1. KSnO3 in P4mm, Pb substituting for Sn, 25% Pb: rSCAN (remark: doubtful) density of states within about 0.4 eV of the Fermi level 0.739 states/eV per atom
2. Ni4AuCuSn2 in R-3m, Cd-for-Sn substitution (Cd_Sn), sublattice concentration 1/8: LDA density of states within about 0.4 eV of the Fermi level 0.586 states/eV per atom